Within r²SCAN, Li on the Ga site in CaRh3GaGe (P-6m2) (1 out of 6) is found to have an electronic density of states near the Fermi level (within about 0.4 eV) of 0.474 states/eV per atom.
Within r²SCAN, Pd on the Cu site in Cu2HgSnTe4 (I-42m) (1 out of 8) is found to have an energy of substitution of 0.17 eV.
Ni on the Au site in LaPdAuIn (R3m) (1 out of 8) was studied in r²SCAN, where its energy of substitution equals 0.94 eV.
Within TASK, the (11-20) surface plane of La3BiS2 (P-3m1) (8.6 Å thick) is found to have an E_vac − EF of 2.07 eV.
TiTlSn (P21/m) was studied in PBEsol+DMFT, where its largest local d moment surviving at long times in the paramagnet equals 0.177 μB, its max. d-shell μ_inst equals 1.677 μB and its ratio of the quasiparticle effective mass to the band mass equals 1.172.
The (001) surface plane of Y2Pt2In3 (C2/m) (6.8 Å thick) was studied in PBEsol, where its electronic density of states near the Fermi level (within about 0.2 eV) equals 0.640 states/eV per atom.
Within PBEsol, neutral antisite Sn on the La sublattice (next to 1 P, 2 Sn and 3 Te) in La4SnPTe2 (P2/m) (32-atom supercell, elemental reference states) is found to have a defect formation energy of 2.55 eV.
Within HISS, the (010) surface of Rb2Cd2OSe2 (C2/m) (4.3 Å film) is found to have a calculated Eg (direct) of 2.546 eV.
Neutral antisite Ti on the Cu sublattice in Ti6CuZn (P4/mmm) (32 atoms per supercell) was studied in AM05, where its electronic density of states near the Fermi level (within about 0.4 eV) equals 1.359 states/eV per atom.
Sr on the La site in CaLa2CoBi (P2/m) (1 out of 12) was studied in r²SCAN, where its energy of substitution equals 0.65 eV.
Cs2AuAs (Cmcm) was studied in PBEsol, where its G_Hill equals 6.15 GPa, its isotropic Young's modulus in the Voigt–Reuss–Hill (VRH) scheme equals 16.53 GPa, its polycrystalline Poisson's ratio ν (Hill average) equals 0.344, its isotropic aggregate VP equals 2.013 km/s, its S-wave velocity of the polycrystalline material equals 0.981 km/s and its elastic-constant Debye temperature TD equals 100.4 K.
The (11-20) surface plane of Hf3N4 (hafnium(IV) nitride) (R-3m) (8.5 Å thick) was studied in HSE06, where its E_vac − E_CBM equals 2.05 eV.